First-principles data

Calculations on Al1 Ba2 Pu1 S5 [Cmc2₁] with r2SCAN+rVV10 yield a mean Bader basin volume (Ba) of 26.0 Å³, a mean Bader basin volume (Al) of 5.6 Å³, a mean Bader basin volume (Pu) of 20.5 Å³ and a mean Bader basin volume (S) of 32.0 Å³.